Computed values

## γ-CuCl
DD-r2SCANH with spin-orbit coupling results
excess of the least direct gap over the band gap by DD-r2SCANH: 0.00 eV

## trigonal Ti2C (No. 166)
r2SCAN+rVV10 results
energy of formation: -0.75 eV per atom

## NaAl(SO4)2 (No. 81)
r²SCAN results
energy of formation: -1.91 eV per atom

## KNaH2 (No. 166), carriers: electrons, per-atom: 0.1
GGA-PBEsol results
superconducting temperature with 0.1 electrons per atom: 4.3 K
superconducting temperature by anisotropic theory with 0.1 electrons per atom: 6.3 K
electron-phonon coupling λ with 0.1 electrons per atom: 0.52
logarithmic mean energy of the phonons that couple with 0.1 electrons per atom: 33 meV

## GeBrCl (Pnma)
r2SCAN+rVV10 results
energy of formation: -0.71 eV per atom

## Ir5CuZn2B2 (P4/mbm)
r²SCAN results
density: 15.70 g/cm³
energy above competing phases: 68 meV/atom
cohesive energy: 5.67 eV/atom
states at Fermi level: 0.36 per eV per atom

## CsCa(N3)Cl2 (P2/m)
r2SCAN+rVV10 results
calculated band gap: 4.75 eV

## KTa3O5F6 (No. 189)
HSE results
calculated least direct gap: 5.95 eV
calculated band gap with spin-orbit coupling: 5.41 eV

## Pt6ZnGa8Ge3 (No. 115)
r²SCAN results
net moment: 0.00 μB per atom

## SnHPO3·H2O (No. 1)
r2SCAN+rVV10 results
volume: 11.4 Å³ per atom

## HgInSbTe (No. 160)
PBEsol, at 300 K with vibrations results
volume at 300 K with vibrations by PBEsol: 34.80 Å³ per atom

## Ba2GeC3H2 (No. 166)
r²SCAN results
resistivity at 300 K of a square wire 8 nm wide in r2SCAN: 47.3 μΩ cm

## WO2Br2 (No. 42)
optB86b-vdW results
density: 5.55 g/cm³
energy above competing phases: -26 meV/atom

## Ti4CO2N (R-3m)
PET-OMat, Reuss's bound at 300 K (on a structure that the potential relaxed and DFT didn't) results
Reuss bulk modulus at 300 K by a learned potential: 210 GPa

## La3CuGe2(0 0 1) slab (No. 62)
r²SCAN results
work function: 3.15 eV

## ThPt3B (No. 99)
r²SCAN results
density: 16.50 g/cm³
energy above competing phases: -28 meV/atom
cohesive energy: 6.83 eV/atom
states at Fermi level: 0.51 per eV per atom